Calculated properties

Formula & Space group & System & Functional & Remark & Frequency of the lowest Γ-point optical mode (negative values denote imaginary frequencies) [cm⁻¹] \\
\hline
tetragonal PdNi$_{2}$Si$_{6}$ & I4/mmm, tetragonal & - & MACE-MPA-0 (machine-learned potential) & - & 30.38 \\
Ca2La2CuAgO8 & Amm2 & - & MACE-MPA-0 (machine-learned potential) & - & -141.6 \\
orthorhombic In$_{3}$Al$_{2}$AsSb$_{4}$ & Imm2, orthorhombic & - & SevenNet-0 (machine-learned potential) & - & 33.68 \\
orthorhombic CoPt$_{2}$AgAl$_{4}$ & Pmmm, orthorhombic & - & MACE-MPA-0 (machine-learned potential) & - & 15.10 \\
rhombohedral PAt$_{3}$ & R$\bar{3}$, rhombohedral & - & PET-MAD-S 1.6+D3(BJ) (machine-learned potential) & doubtful: it relaxed to a cell whose proportions differ from the given one's by over 8% & 25.07 \\
triclinic ZnCu$_{2}$In$_{2}$S$_{5}$ & P1, triclinic & - & PET-OMAD-S (machine-learned potential) & - & 45.98 \\
monoclinic ZnTeSe$_{4}$ & P2/c, monoclinic & - & PET-OMAD-S (machine-learned potential) & - & 29.58 \\
tetragonal Co$_{2}$NiSn & P4/mmm, tetragonal & - & DFT-PBEsol & doubtful: it relaxed to a cell whose proportions differ from the given one's by over 8% & 111.3 \\
tetragonal RuAl$_{2}$B$_{2}$ & P4/mbm, tetragonal & - & DFT-PBEsol & - & 146.2 \\
cubic Rb$_{3}$RhH$_{6}$ & Fm$\bar{3}$m, cubic & - & PET-OMat-S (machine-learned potential) & - & 70.51 \\
nickeline (NiAs) & P63/mmc & +3% biaxial strain in the (10-10) plane, other dimensions held & PET-OMat-S (machine-learned potential) & - & 96.36 \\
rhombohedral PdHgF$_{6}$ & R$\bar{3}$, rhombohedral & - & SevenNet-l3i5+D3(BJ) (machine-learned potential) & - & 92.10 \\
Zn2Hg2SSe3 & P3m1 & - & PET-MAD-S 1.6 (machine-learned potential) & - & 23.61 \\
monoclinic C$_{2}$H$_{7}$ClN$_{4}$O$_{5}$ & P2$_{1}$/c, monoclinic & at 2 GPa & rVV10 & - & 63.53 \\
hexagonal MnAl$_{6}$Pb$_{2}$ & P$\bar{6}$2m, hexagonal & - & MACE-MPA-0 (machine-learned potential) & doubtful: it relaxed to a cell whose proportions differ from the given one's by over 8% & 42.21 \\
FeCoPt4 & P21/m & - & EAM (force field) & - & 65.90 \\
trigonal MgHg$_{2}$STe$_{2}$ & P3m1, trigonal & - & DFT-PBEsol & - & 19.92 \\
rhombohedral Nb$_{2}$Mo$_{5}$ & R$\bar{3}$m, rhombohedral & - & PET-OMat-S (machine-learned potential) & - & 165.9 \\
Ir8AgAu & P2/m & - & PET-OMat-S (machine-learned potential) & - & 56.16 \\
cubic PtNiAl$_{2}$ & Fm$\bar{3}$m, cubic & - & SevenNet-0 (machine-learned potential) & - & 10.86 \\
rhombohedral Ag$_{7}$Cu & R$\bar{3}$m, rhombohedral & - & MEAM (force field) & - & 29.63 \\
wurtzite ZnS & P63mc & - & Stillinger-Weber (force field) & - & 84.96 \\
gray As & R$\bar{3}$m, rhombohedral & uniaxial strain ε = +1% along [1$\bar{1}$00] & r2SCAN+D3(BJ) & - & 181.8 \\
orthorhombic Ta$_{2}$TiGe & Cmcm, orthorhombic & - & DFT-HSE06 & - & -32.34 \\
trigonal Y$_{2}$Rh$_{4}$In$_{3}$ & P$\bar{3}$m1, trigonal & - & PET-OMat-S (machine-learned potential) & - & 34.57 \\
rhombohedral Rh$_{2}$CoAgAl$_{4}$ & R$\bar{3}$m, rhombohedral & - & PET-OMat-S (machine-learned potential) & - & 101.6 \\
trigonal Sr$_{3}$Li$_{2}$Zn$_{2}$Sb$_{4}$ & P$\bar{3}$m1, trigonal & - & MACE-MPA-0 (machine-learned potential) & - & 32.76 \\
triclinic C$_{40}$H$_{60}$N$_{2}$O$_{6}$ & P$\bar{1}$, triclinic & at 1 GPa & r2SCAN+D3(BJ) & - & 51.22 \\
cubic NbPt$_{2}$ & Fd$\bar{3}$m, cubic & - & PET-OMat-S (machine-learned potential) & - & -77.00 \\
triclinic C$_{6}$H$_{12}$N$_{2}$S$_{4}$ & P$\bar{1}$, triclinic & - & PBEsol+D3(BJ) & - & 73.54 \\
Co2NiIrAl4 & Pmm2 & - & MACE-MPA-0 (machine-learned potential) & - & 88.70 \\
trigonal LiAlW$_{2}$O$_{8}$ & P$\bar{3}$m1, trigonal & - & MACE-MPA-0 (machine-learned potential) & - & -163.9 \\